Computed values

- amorphous phase of In-Ga-Zn-O with 1:3:2 cation stoichiometry, Ga atom (bonded to 4 O; 3.65 Å from the defect) at an O vacancy holding one H (charge +1; as H on metal; the missing O was bonded to 1 In, 1 Ga and 2 Zn; nearest metals Ga at 1.8 Å, Zn at 1.9 Å, In at 2.4 Å, Zn at 2.6 Å and Ga at 3.6 Å): DFT-r2SCAN (remark: such values missed their lab check; a learned potential made the glass; the sign means little, as η is near 1) gallium-71 quadrupolar coupling C_Q -15.8 MHz, electric field gradient asymmetry parameter 0.90
- InGaZnO4 (amorphous, low density, 4.75 g/cm³), Ga atom (neighbours O at 1.81, 1.87 and 1.87 Å; H at 1.61 Å; nearest metal Zn at 3.03 Å; 1.61 Å from the defect) at an O vacancy holding one H (charge -1; as H on metal; the missing O was bonded to 2 Ga and 1 Zn; nearest metals Zn at 1.7 Å, Ga at 1.7 Å, Ga at 2.9 Å, Ga at 3.5 Å and In at 3.8 Å): LAK on r2SCAN geometries (remark: such values missed their lab check; a learned potential made the glass; metals trap two of the electrons, and in HSE06 such forms are almost never as stable as charge +1) gallium-71 quadrupolar coupling C_Q 10.8 MHz, electric field gradient asymmetry parameter 0.82
- amorphous Ga2O3 (a-Ga2O3), Ga atom (neighbours O at 1.87, 1.87 and 1.92 Å; H at 1.56 Å; nearest metal Ga at 2.85 Å; 1.56 Å from the defect) at an O vacancy holding one H (charge -1; as H on metal; the missing O was bonded to 3 Ga; nearest metals Ga at 1.5 Å, Ga at 1.7 Å, Ga at 2.2 Å, Ga at 2.9 Å and Ga at 3.4 Å): DFT-r2SCAN (remark: such values missed their lab check; a learned potential made the glass; metals trap two of the electrons, and in HSE06 such forms are almost never as stable as charge +1; includes a lasting rearrangement of the glass) gallium-71 quadrupolar coupling C_Q -22.2 MHz, electric field gradient asymmetry parameter 0.51
- amorphous Ga-Zn oxide (Ga:Zn = 1:1), Ga atom (bonded to 4 O; to 5 O without the defect; 3.98 Å from the defect) at interstitial H (charge -1; as H on metal; nearest metals Zn at 1.7 Å, Zn at 1.9 Å, Zn at 2.3 Å, Zn at 2.8 Å and Zn at 3.0 Å): DFT-r2SCAN (remark: such values missed their lab check; a learned potential made the glass; usually not the lowest form at this charge; includes a lasting rearrangement of the glass) gallium-71 quadrupolar coupling C_Q -24.0 MHz, electric field gradient asymmetry parameter 0.80
- indium gallium oxide (amorphous, 3 In per 1 Ga), Ga atom (bonded to 4 O; 3.19 Å from the defect) at an O vacancy (charge 0; the missing O was bonded to 1 In and 2 Ga; nearest metals Ga at 1.6 Å, Ga at 1.9 Å, In at 2.0 Å, Ga at 3.2 Å and In at 3.2 Å): LAK on r2SCAN geometries (remark: such values missed their lab check; a learned potential made the glass) gallium-71 quadrupolar coupling C_Q 17.3 MHz
- indium gallium oxide (amorphous, 1 In per 5 Ga), Ga atom (bonded to 4 O; 3.39 Å from the defect) at interstitial H (charge -1; as H on metal; nearest metals Ga at 1.5 Å, Ga at 2.8 Å, Ga at 3.1 Å, Ga at 3.3 Å and In at 3.4 Å): LAK on r2SCAN geometries (remark: such values missed their lab check; a learned potential made the glass; usually not the lowest form at this charge) gallium-71 quadrupolar coupling C_Q 4.6 MHz
- amorphous phase of In-Ga-Zn-O with 2:1:1 cation stoichiometry, Ga atom (bonded to 4 O; 3.81 Å from the defect) at an O vacancy (charge 0; the missing O was bonded to 2 Ga and 1 Zn; nearest metals Ga at 1.4 Å, Ga at 1.5 Å, Zn at 2.1 Å, Ga at 2.8 Å and Ga at 3.7 Å): HSE06 on r2SCAN geometries (remark: such values missed their lab check; a learned potential made the glass) gallium-71 quadrupolar coupling C_Q 18.7 MHz
- indium gallium oxide (amorphous, 1 In per 1 Ga), Ga atom (bonded to 4 O; 3.35 Å from the defect) at interstitial H (charge -1; as a hydroxyl; nearest metals Ga at 2.5 Å, In at 2.6 Å, Ga at 2.8 Å, In at 3.2 Å and In at 3.3 Å): HSE06 on r2SCAN geometries (remark: such values missed their lab check; a learned potential made the glass; metals trap two of the electrons, and in HSE06 such forms are almost never as stable as charge +1) gallium-71 quadrupolar coupling C_Q -24.5 MHz